Computed values

Task: estimate the r²SCAN result for AlMg (space group P4/mmm, #123).
Answer: abs. cross section per particle volume (small sphere in water, 400–700 nm) 4.6 μm²/μm³ and abs. cross section per particle volume (small sphere in water, 700–1350 nm) 2.8 μm²/μm³

Q: What does r²SCAN give for Zn₃Mg₅ (space group P6₃/mcm, #193)?
A: The abs. cross section per particle volume (small sphere in water, 400–700 nm) is 5.6 μm²/μm³ and the abs. cross section per particle volume (small sphere in water, 700–1350 nm) is 1.3 μm²/μm³.